Calculated properties

(1 0 0) Cd2HgSSe2 surface (Imm2, #44), 4.3 Å thick layer
functional: HSE06@PBE
ionization potential (IP): 6.17 eV

MgSnO2 (P21/m), (010) surface, 3.5 Å film
functional: DFT (PBE)
ionization potential (IP): 4.69 eV